DFT results

Within r2SCAN+rVV10, CdSnO3 (Pnma) is found to have a ΔH_f of -1.71 eV atom⁻¹.

Within r2SCAN+rVV10, AgPb2Se6 (I4/mcm) is found to have a ΔH_f of -0.25 eV atom⁻¹.

Within r2SCAN+rVV10, Tl3TaTeS3 (R3m) is found to have a ΔH_f of -0.68 eV atom⁻¹.

Within r2SCAN, Ag2PtF6 (P-3) is found to have a ΔH_f of -1.45 eV atom⁻¹.

HfNF (R-3m) was studied in r2SCAN+rVV10, where its ΔH_f equals -2.86 eV atom⁻¹.

Within r2SCAN, SrSn3S4 (Cm) is found to have a ΔH_f of -0.98 eV atom⁻¹.

Within r2SCAN, KBiCo2O6 (C2/m) (spin polarisation off) is found to have a ΔH_f of -1.31 eV atom⁻¹.

Rb2Pd3S4 (Fmmm) was studied in r2SCAN, where its ΔH_f equals -0.86 eV atom⁻¹.

AgI (P63/mmc) was studied in r2SCAN+rVV10, where its ΔH_f equals -0.24 eV atom⁻¹. As measured, AgI (phase not stated) has a formation enthalpy of -61.84 kJ/mol, or -0.3205 eV/atom (298 K).

Ba2AuGe (Amm2) was studied in PBE, where its ΔH_f equals -0.60 eV atom⁻¹.

Within r2SCAN+rVV10, Cs2CeB6O12 (R-3) is found to have a ΔH_f of -2.75 eV atom⁻¹.

CaNd2Pd2 (C2/m) was studied in r2SCAN, where its ΔH_f equals -0.65 eV atom⁻¹.

Within r2SCAN+rVV10, GeS2 (P42/nmc) is found to have a ΔH_f of -0.37 eV atom⁻¹. In the lab, GeS2 (phase not stated) shows a formation enthalpy of -125.4 kJ/mol, or -0.4332 eV/atom (298 K).

LaNiGa2 (Cmcm) was studied in r2SCAN, where its ΔH_f equals -0.65 eV atom⁻¹.

Within r2SCAN, LaOs2B2 (Fddd) is found to have a ΔH_f of -0.52 eV atom⁻¹.

TmRhS3 (R-3) was studied in r2SCAN, where its ΔH_f equals -1.37 eV atom⁻¹.